Compound  Case  Functional  Remark  Number of electrons that the defect gives the bottom electrode's own atoms (Bader)  Number of electrons that the defect gives the top electrode's own atoms (Bader)
polar o-phase (Pca21) Hf0.5Zr0.5O2 (111) layer between two grounded Pt (111) contacts  6 cation planes thick, ordered alloy, fcc Pt strained to fit the film, abrupt single-domain model, polarization counted from cubic fluorite, polarized from bottom to top, with one O vacancy just under cation plane 6 from the bottom (by its place in the cubic fluorite), on a site that is fourfold in the bulk, one per 45 Å², neutral cell  r2SCAN+rVV10  not checked against measurements; an electrode reconstructed  0.10  0.73